Computed values

1. gas-phase dissociative ionization e⁻ + CF3COMe → CF3 + CH3CO⁺ + 2 e⁻, parent molecule: 1,1,1-trifluoroacetone: PBE0-D3(BJ)//ωB97X-D3(BJ) thermodynamic threshold energy at 0 K 10.49 eV